Simulation summary

Tl₂Mg(CO₃)₂ (space group R3̄m, rhombohedral) by r²SCAN → ρ 5.90 g/cm3, decomposition energy ΔEd (compound minus competing phases) 8 meV/atom, cohesive energy 5.13 eV/atom
cementite-type Pd₃P by r2SCAN, from the Fermi surface → directionally averaged Drude plasma energy 3.74 eV
Pt₂ZrAl (space group P6₃/mmc, hexagonal) by anisotropic Eliashberg theory in PBEsol → Tc (aniso. Eliashberg) 0.3 K
Ga4Al6Sn (space group I4/mmm) by r²SCAN → calculated energy gap 0.00 eV
PtGeP (space group P21/c) by r²SCAN → ρ 9.70 g/cm3, decomposition energy ΔEd (compound minus competing phases) 36 meV/atom, cohesive energy 4.85 eV/atom
La₃GaN (space group Pm3̄m, cubic) by r2SCAN+rVV10 → formation enthalpy -0.98 eV/atom
beta-Ge3N4 (space group P63/m) by GGA-PBEsol → me* 0.26 m₀
Hg₂Sb₄O₅Br₄ (space group C2/c, monoclinic) by r²SCAN → formation enthalpy -1.05 eV/atom
KCuHg₂S₃ (space group Cc, monoclinic), element: K by a learned potential, harmonic, on a structure that the potential relaxed and DFT didn't → lowest Γ-point optical phonon frequency from a machine-learned potential (negative if imaginary) 29 cm⁻¹, highest Γ-point phonon frequency without LO-TO splitting (machine-learning potential) 365 cm⁻¹, MLIP-predicted frequency of the softest cell-doubling mode (negative for an unstable mode) 24 cm⁻¹, largest imaginary phonon frequency from a machine-learning potential (given as negative, 0 if none) 0 cm⁻¹, upper limit of the phonon spectrum predicted by an ML potential 372 cm⁻¹, ⟨ωph⟩ (ML potential) 153 cm⁻¹
BaTa₂V₂O₁₁ (space group Cm, monoclinic) by r²SCAN → magnetization M 0.00 μB/atom
Na₇InS₃ (space group I4/mmm, tetragonal) by r2SCAN+rVV10 → formation enthalpy -1.05 eV/atom
Ca₃PbS₄ (space group R3̄m, rhombohedral) by r²SCAN → me* 0.65 m₀